Compound & Symmetry & Theory & ρ [g/cc] \\
\hline
Ba3Mn2O5 & I213 & r²SCAN+U & 4.79 \\